Simulation summary

crystal, space group, case, method, substitution energy [eV]
Nb2TaGe2, P4/mbm, "substitutional Al on the Ge site (AlGe), 1 of 12 replaced", DFT-r2SCAN, -0.06